[EV93] trigonal HfRhGe [P31m], neutral Rh-on-Hf antisite defect (RhHf), 27-atom simulation cell: electronic density of states near the Fermi level (within about 0.4 eV) = 0.541 states/eV per atom
[rVV10] triclinic TaW3S5Se3 [P1], substitutional Sb on the Se site (SbSe) (site 3 of 3), site fraction 1/6: electronic density of states near the Fermi level (within about 0.4 eV) = 0.431 states/eV per atom
[GGA-PBEsol] Ca2Rh3P [R-3m], neutral Rh-on-Ca antisite, 24-atom cell: electronic density of states near the Fermi level (within about 0.4 eV) = 0.695 states/eV per atom
[HSE] rhombohedral Hf6C5 [R-3m], neutral Hf vacancy (VHf) (site 3 of 3), 33-atom simulation cell: electronic density of states near the Fermi level (within about 0.4 eV) = 0.264 states/eV per atom
[r2SCAN+SOC] Rh2Al5 [P63/mmc], Mo substituting for Rh (12-fold site), 1 in 8: electronic density of states near the Fermi level (within about 0.4 eV) = 0.300 states/eV per atom
[r²SCAN] monoclinic MnReAu2Ga4 [C2/m]: electronic density of states near the Fermi level (within about 0.4 eV) = 0.323 states/eV per atom, spin polarization around the Fermi energy = -0.91 %, maximum atom-resolved spin moment = 3.624 μ_B
[r2SCAN+rVV10] trigonal Mo3RuFe8 [P3m1], neutral Mo vacancy (VMo) (next to 12 Fe and 4 Mo), 36-atom simulation cell (remark: doubtful): electronic density of states near the Fermi level (within about 0.4 eV) = 0.870 states/eV per atom, spin polarization around the Fermi energy = -22.35 %, total spin moment per cell = 61.99 μ_B, maximum atom-resolved spin moment = 2.759 μ_B
[GGA-PBEsol] orthorhombic TiAu4Zn3 [Cmmm]: electronic density of states near the Fermi level (within about 0.4 eV) = 0.500 states/eV per atom
[DFT-LDA] orthorhombic Mo5B2P [Fmmm], substitutional Ga on the B site (GaB), site fraction 1/8: electronic density of states near the Fermi level (within about 0.4 eV) = 0.672 states/eV per atom
[HISS] orthorhombic HfCrSi [Pnma], substitutional vanadium on the Hf site, site fraction 1/8: electronic density of states near the Fermi level (within about 0.4 eV) = 0.307 states/eV per atom
[HSE] Zr5Ga4 [P63/mcm], Na substituting for Zr (14-fold site), 1 in 20: electronic density of states near the Fermi level (within about 0.4 eV) = 0.669 states/eV per atom
[HSE] cubic W [Pm-3n], substitutional Hf impurity (HfW) (12-fold site), site fraction 1/32: electronic density of states near the Fermi level (within about 0.4 eV) = 0.361 states/eV per atom